r²SCAN+rVV10 on r²SCAN geometries run on densified a-SiO₂ with one extra Ni atom, defect charge 0, ensemble average over cells (remark: not checked against measurements; the glass is a bond-switching model; an electronic state is unsure) finished: barrier for 10 Å migration out of its deepest site = 1.82 eV
LAK on r²SCAN geometries run on amorphous GaZnO_x (Ga/Zn = 1/1), Ga atom (bonded to 3 O; to 4 O without the defect; 1.54 Å from the defect) at an O vacancy with one H 3.9 Å away (charge -1; as H on metal; the missing O was bonded to 3 Ga; the metals nearest to the vacant site are Ga at 1.3 Å, Ga at 1.5 Å, Zn at 1.8 Å, Zn at 3.2 Å and Zn at 3.3 Å) (remark: such values missed their lab check; a learned potential made the glass; metals trap two of the electrons) finished: NQCC C_Q for Ga-71 = 10.7 MHz
r²SCAN ΔSCF on r²SCAN+rVV10 geometries run on surface-hydroxylated anatase TiO₂(001) (4.7 OH_t/nm²), Si atom (in C7H20NSi, which has no bond to the surface; bonded to 3 C and N) of reacted SiMe3(NEt2) (turned into C7H20NSi (with H from the slab, with no bond to the surface)), areal coverage of 0.78 per square nanometer (remark: its lab check passed, but had no case like this; the real surface's full reconstruction is left out; other products may be lower) finished: EB(Si 2p3/2) (adsorbate-free surface E_vac = 0, calibrated to one experimental line) = 107.29 eV
HSE06 on r²SCAN geometries run on InAlP₂ (P-4m2) with a substitutional Zn concentration of 6.8×10²⁰/cm³ (6.25% of Al lattice sites), long-range-ordered alloy, regularly spaced neutral dopants, constrained to the pristine r2SCAN cell, no SO coupling (remark: not checked against measurements) finished: hole–dopant scattering potential (rms matrix element × cell volume) for states 0.55 Å⁻¹ apart and 0.19 eV from the band edge = 44 eV Å³
rev-vdW-DF2 run on the reaction MoO2Br2* + Zn* → MoO2Br* + ZnBr* on Mo(110) precovered with 14.3 Zn per nm², 1.12 nm² cell finished: molybdenum-bromine distance in the activated complex (bond being broken) = 3.48 Å, Br-Zn bond length in the transition state (forming bond) = 2.67 Å, Bader charge on the adsorbate in the transition state (net) = -0.81 e
r²SCAN on HSE06 geometries run on zircon-type ZrSiO₄, Al-Al pair (Al_Si–Al_Si), charge -1, spin 1/2, about Cs symmetry, nucleus: Zr with 8 O at 2.11 to 2.34 Å, 2.34 Å from the atom with the most spin (remark: this charge is never the stable one; the isotropic part lacks core polarization; in a test radical the isotropic part was over 25% off the all-electron value) finished: axial hyperfine parameter b of ⁹¹Zr (defined by A∥ = a + 2b) = 0.39 MHz
r2SCAN meta-GGA run on amorphous indium gallium zinc oxide with an atomic ratio of In:Ga:Zn = 2:3:1, O atom (bonded to 1 In, 1 Ga and 1 Zn; 2.89 Å from the defect) at an O vacancy holding one H (charge +1; as H on metal; the missing O was bonded to 1 In, 2 Ga and 1 Zn; nearest metals Ga at 1.8 Å, Zn at 2.2 Å, In at 2.4 Å, Ga at 3.1 Å and Zn at 3.5 Å) (remark: such values missed their lab check; a learned potential made the glass; includes a lasting rearrangement of the glass) finished: oxygen-17 quadrupolar coupling C_Q = 6.63 MHz, asymmetry ηQ of the quadrupole coupling tensor = 0.84
transition-state theory with Eckart tunneling on ωB97M-V//ωB97X-D3(BJ) run on gas-phase reaction between WOF₄ and HBr yielding the addition product W(OH)BrF₄ (remark: not checked against measurements; may be far slower at low pressure) finished: base-10 logarithm of the limiting high-pressure rate constant k∞ in cm³ molecule⁻¹ s⁻¹ at 100 °C = -25.5, base-10 logarithm of the limiting high-pressure rate constant k∞ in cm³ molecule⁻¹ s⁻¹ at 200 °C = -23.0, base-10 logarithm of the limiting high-pressure rate constant k∞ in cm³ molecule⁻¹ s⁻¹ at 300 °C = -21.2, base-10 logarithm of the limiting high-pressure rate constant k∞ in cm³ molecule⁻¹ s⁻¹ at 400 °C = -20.0
r²SCAN+rVV10 run on hydroxylated α-Al₂O₃(0001) surface with 15.3 bridging OH groups per nm², Cl atom (bonded to W; accepting an H bond from O) of intact adsorbed WOCl4, areal coverage of 0.73 per square nanometer (remark: a bond of the surface opens) finished: Cl-W bond distance = 2.46 Å, H···A hydrogen-bond length (accepted from O) = 2.15 Å, z coordinate relative to the highest non-hydrogen atom of the slab without adsorbate = 2.8 Å
optB86b-vdW on r²SCAN geometries run on IrAl intermetallic (Pm3̄m), Sc on the Al site (remark: not checked against measurements) finished: heat of solution of scandium (references: bulk Sc and bulk Al) = -0.36 eV
TASK run on O-deficient site (V_O) with added F close to the a-La₂O₃/a-SiO₂ interface, 6.1 Å into the a-La₂O₃ from interface 1 (remark: one site in one model; shallow levels aren't counted; includes a wider rearrangement of the stack) finished: equilibrium charge state for EF = E_VBM of a-La₂O₃ = 3 e, equilibrium charge state at EF = EC in a-La₂O₃ = 1 e
harmonic transition-state theory on r²SCAN+rVV10//rev-vdW-DF2 run on reaction Al(N(CH3)2)(acac)* → Al(acac)* + N(CH3)2* on Al-terminated NiAl(100), acac: acetylacetonate (remark: the same calculation in rev-vdW-DF2 missed its lab check on barriers) finished: log10 of the forward rate coefficient in s⁻¹ at 200 °C = 1.3, log10 of the forward rate coefficient in s⁻¹ at 300 °C = 3.3, log10 of the forward rate coefficient in s⁻¹ at 400 °C = 4.7, log10(k_rev/s⁻¹) at 300 °C, per site at unit coverages = 7.1
r2SCAN meta-GGA run on Cu (Fm3̄m), (100) cleavage with Ca replacing Cu atoms at the fracture plane, 1 Ca per 4 primitive in-plane unit cells (planar density 3.92 × 10¹⁴ cm⁻²), electrically neutral cell, cleaved between layers initially 1.79 Å apart, Ca on the relaxed fracture surface finished: Bader charge on Ca = 1.36 e, d_min(Ca-Cu) = 2.788 Å, height of calcium relative to the outermost substrate atom = 1.03 Å
optB88-vdW//rev-vdW-DF2 run on reaction of adsorbed Al(CH₃)₃ with adsorbed RhCl(CO)₂ to form adsorbed Al(CH₃)₃Cl and Rh(CO)₂ on Rh(100) (remark: this method puts whole depositions too far uphill) finished: reaction energy for separately adsorbed reactants and products = 0.72 eV
r2SCAN meta-GGA run on amorphous In-Ga oxide (In:Ga = 1:5), Ga atom (bonded to 5 O; to 6 O without the defect; 2.33 Å from the defect) at an O vacancy (charge +2; the missing O was bonded to 3 Ga; nearest metals Ga at 2.0 Å, Ga at 2.0 Å, Ga at 2.3 Å, Ga at 2.8 Å and Ga at 3.0 Å) (remark: not checked against measurements; a learned potential made the glass; without the cell's charged background, about 0.2 eV higher per unit of positive charge; with the core hole its sign may differ) finished: initial-state Ga 1s core-level binding energy shift relative to the Ga average in the defect-free film = 0.52 eV, change in the atom's initial-state Ga 1s binding energy on introducing the defect = 0.59 eV
HSE06 on r²SCAN geometries run on amorphous Ga-Zn oxide (Ga:Zn = 5:1), O atom (bonded to 3 Ga and 1 Zn; 2.90 Å from the defect) at an O vacancy holding two H (charge +2; as one H on metal and a hydroxyl; the missing O was bonded to 3 Ga; nearest metals Ga at 1.9 Å, Ga at 2.0 Å, Ga at 2.1 Å, Zn at 3.0 Å and Ga at 3.1 Å) (remark: such values missed their lab check; a learned potential made the glass) finished: oxygen-17 quadrupolar coupling C_Q = 4.94 MHz
RPBE run on Cl at the Σ9 (114)[11̄0] symmetric tilt grain boundary in bcc W, number of solute atoms per unit GB area = 1.17 nm⁻² (remark: the same calculation in r2SCAN missed its lab check) finished: segregation energy at the most favorable segregation site, referenced to the lowest-energy bulk W site (negative means segregation is favorable) = -2.73 eV
DD-PBE0 on HSE06 geometries run on cubic Y2O3 (Ia-3), Ge on Y's site next to Zr on Y's site, charge +1, spin 1/2, on the Y site with 6 O at a mean 2.28 Å and the Y site with 6 O at a mean 2.28 Å, about C1 symmetry, nucleus: Zr with 6 O at 2.00 to 2.21 Å, part of the defect, 3.87 Å from the atom with the most spin (remark: this charge is never the stable one; the isotropic part lacks core polarization) finished: axial hyperfine parameter b of ⁹¹Zr (defined by A∥ = a + 2b) = 0.21 MHz
r²SCAN on r²SCAN+rVV10 geometries run on adsorbate-free hexagonal La₂O₃(0001), O atom (bonded to C, and to 3 La of the surface) of intact adsorbed Mo(CO)6, areal coverage of 0.83 per square nanometer (remark: a bond of the surface opens; a little less sure, as it converged slowly) finished: Bader charge of O with the core hole (hole charge included) = -0.80 e, ΔN_Bader of the adsorbate (core-hole state minus ground state, overestimates charge transfer) = 0.26
r²SCAN ΔSCF on r²SCAN+rVV10 geometries run on bare Ag(111), Cl atom (bonded to 3 Ag of the surface) of the adsorbed product of the step MoCl5 → MoCl4* + Cl*, coverage 0.87 per nm² (remark: not checked against measurements; may be in another magnetic state; the product may have lower forms) finished: ΔBE(Cl 2p3/2) vs. Cl bonded to H in HCl(g) (adsorbate-free surface work function Φ added) = -6.90 eV, Cl 2p3/2 BE shift, initial-state part (adsorbate-free surface WF added, reference: Cl bonded to H in gas-phase HCl) = -0.94 eV, electronic relaxation part of the work-function-corrected chlorine 2p3/2 XPS shift vs. Cl attached to H in HCl vapour (Φ of the adsorbate-free surface added) = -5.96 eV
HISS run on hexagonal GaN, Li-Zn pair (Li_Ga–Zn_Ga), total magnetic moment 1 μB for q = 0 and 2 μB for q = -1, metastable configuration at q = -1 (remark: from an extrapolated curve; such barriers missed their lab check, and real ones can be far lower) finished: classical hole capture barrier at charge -1 from the configuration coordinate diagram = 1.67 eV
HSE06 ΔSCF on r²SCAN+rVV10 geometries run on OH/H-terminated AlN(101̄0) (one OH on each top-layer Al, one H on each top-layer N), Si atom (bonded to 2 H and 2 Cl, and to O of the surface) of intact adsorbed SiH2Cl2, areal coverage of 1.08 per square nanometer (remark: not checked against measurements; the surface is metastable, as it has a lower form) finished: Si 2p3/2 core-level shift (CLS) referenced to Si with 2 H and 2 Cl neighbors in the free SiH₂Cl₂ molecule = -1.93 eV
r2SCAN meta-GGA run on 2H-MoS₂ (P6₃/mmc), Se-H pair (Se_S–Hᵢ), 2H polytype, at the measured lattice, charge +1, atom: S with 1 H at 1.37 Å and 3 Mo at 2.37 Å, 1.4 Å from the defect finished: ground-state partial charge on sulfur from Bader analysis = -0.51 e, defect-induced change in the Bader charge on sulfur = 0.11 e
r2SCAN meta-GGA run on amorphous indium gallium zinc oxide with an atomic ratio of In:Ga:Zn = 3:2:1, O atom (bonded to 3 In and 1 Zn; 2.56 Å from the defect) at an O vacancy holding one H (charge +1; as H on metal; the missing O was bonded to 1 In, 1 Ga and 2 Zn; nearest metals Ga at 1.9 Å, Zn at 2.3 Å, In at 2.5 Å, Zn at 2.6 Å and Ga at 3.2 Å) (remark: not checked against measurements; a learned potential made the glass; includes a lasting rearrangement of the glass; without the cell's charged background, about 0.2 eV higher per unit of positive charge; with the core hole its sign may differ) finished: initial-state O 1s core-level binding energy shift relative to the O average in the defect-free film = 0.32 eV, change in the atom's initial-state O 1s binding energy on introducing the defect = 0.39 eV
dielectric-dependent r²SCAN hybrid on r²SCAN geometries run on SiC (P6₃mc), Ge_Si at the Si core of the vacancy-type Frank partial dislocation, 4H, 1/4[0001] Burgers vector, ⟨11-20⟩ line, (0001) fault, lowest core configuration found, one defect per 12.3 Å of dislocation line (remark: the same calculation in r2SCAN missed its lab check in Si) finished: segregation energy to the dislocation for charge state 0, sign chosen so that positive means attraction = 0.41 eV
rev-vdW-DF2 run on amorphous SiO₂ surface carrying 4.1 × 10¹⁴ OH/cm², band of the symmetric Si-Cl stretch of Cl bonded to Si (one mode per cell) at the reacting site before the step O-H* + O-SiCl3* → (O)2SiCl2* + HCl (earlier: SiCl4 binds at O-H and loses Cl as HCl), computational cell 1.5 nm² in area (remark: such values missed their lab check in r2SCAN+rVV10; one small patch, and a learned potential made the glass; less sure, as it couples to atoms that were held) finished: harmonic frequency = 439 cm^-1
r2SCAN meta-GGA run on amorphous In-Ga-Zn oxide (In:Ga:Zn = 1:3:2), In atom (bonded to 6 O; to 5 O without the defect; 2.98 Å from the defect) at an O vacancy (charge +2; the missing O was bonded to 2 In and 1 Ga; nearest metals In at 2.2 Å, Ga at 2.8 Å, In at 3.0 Å, Zn at 3.2 Å and Ga at 3.3 Å) (remark: such values missed their lab check, which had only other elements; a learned potential made the glass) finished: quadrupole coupling constant C_Q of ¹¹⁵In = 333 MHz, asymmetry ηQ of the quadrupole coupling tensor = 0.34
PBE0-D3(BJ)//ωB97X-D3(BJ) run on the gas-phase protolysis MoBr4 + CH3OH → Mo(CH3O)Br3 + HBr (remark: the same calculation in ωB97M-V missed its lab check on activation energies; the saddle lies below the separated products) finished: enthalpy of activation at 298 K (triplet pathway, from separated reactants) = 6.9 kJ/mol
LAK on r²SCAN geometries run on amorphous In-Ga-Zn oxide (In:Ga:Zn = 3:1:1), O atom (bonded to 2 In and 1 Ga; 3.15 Å from the defect) at interstitial H (charge -1; as a hydroxyl; nearest metals Ga at 2.4 Å, In at 2.5 Å, In at 2.6 Å, Ga at 2.9 Å and In at 3.1 Å) (remark: such values missed their lab check; a learned potential made the glass; it may ionize in a larger cell; metals trap two of the electrons, and in HSE06 such forms are almost never as stable as charge +1; includes a lasting rearrangement of the glass) finished: oxygen-17 quadrupolar coupling C_Q = 3.49 MHz
DFT (PBEsol) run on (101̄5)/[12̄10] symmetric tilt GB in hcp Ru, uniaxial tensile strain along the GB normal, no Poisson contraction, 0 K, 60-site bicrystal, narrowest width 2.7 Å, GB separation 12 Å, cutoff energy 450 eV (remark: not checked against measurements; usually a few % past an instability) finished: maximum normal stress in a first-principles tensile test = 31.3 GPa
transition-state theory with Eckart tunneling on PW6B95-D3(BJ)//ωB97X-D3(BJ) run on the gas-phase silylation Cu(dmap)2 + Si2H6 → Cu(SiH3)(dmap) + SiH3OCH(CH2N(CH3)2)(CH3), dmap: 1-dimethylamino-2-propoxide (remark: not checked against measurements) finished: base-10 logarithm of the limiting high-pressure rate constant k∞ in cm³ molecule⁻¹ s⁻¹ at 100 °C = -19.6, base-10 logarithm of the limiting high-pressure rate constant k∞ in cm³ molecule⁻¹ s⁻¹ at 200 °C = -18.8, base-10 logarithm of the limiting high-pressure rate constant k∞ in cm³ molecule⁻¹ s⁻¹ at 300 °C = -18.2, base-10 logarithm of the limiting high-pressure rate constant k∞ in cm³ molecule⁻¹ s⁻¹ at 400 °C = -17.8
RPBE ΔSCF on r²SCAN+rVV10 geometries run on clean C54-TiSi₂(001), surface Ti atom (bonded to 8 Si, and to F of the adsorbate; 0.2 Å above the adsorbate-free surface's top heavy atom) beside reacted CF (split into C (on Si and Ti) and F (on Ti)), areal coverage of 0.64 per square nanometer (remark: its lab check passed, but had no case like this; the thin slab distorts; the surface is metastable, as it has a lower form; other products may be lower) finished: ΔBE(Ti 2p3/2) vs. the substrate peak = 1.06 eV